Computed values

With r2SCAN, we obtain for In₃BAs₂Sb₂ [P3m1, No. 156] a volume of 28 Å3/atom.

Calculations on MnCu₄Hg₅ [P4/mmm, No. 123] (biaxially strained by -1.2% in the (001) plane) with PBEsol (remark: doubtful) yield a strain energy of 0.676 meV atom⁻¹.

With r2SCAN, we obtain for NbMoW5 [Cm] (+3% biaxial strain in the (001) plane) a volume of 17 Å3/atom.

With MS1, we obtain for NaNdSe₂ [R-3m, No. 166] a net spin moment of 0.8 Bohr magnetons per atom.

Calculations on AuLi₄ [I4/m, No. 87] with PBEsol yield an elastic constant C33 of 46.44 GPa, an elastic constant C44 of 19.76 GPa, a Voigt-Reuss-Hill Poisson ratio ν_VRH of 0.316, a polycrystalline longitudinal elastic wave velocity vl of 3.171 km/s, a transverse sound velocity vt of the polycrystalline aggregate of 1.646 km/s and a θD from elastic constants of 219.2 K.

With rev-vdW-DF2, we obtain for SrAg₂Te₂ [I4/mmm, No. 139] a volume of 28 Å3/atom.

With PBEsol, we obtain for Pd₃Ag₂Cu₂ [C2/m, No. 12] a calculated E_gap of 0.0 eV.

With r2SCAN, we obtain for TiCo₃CuAl [Amm2, No. 38] a ΔHf of -0.2 eV per atom.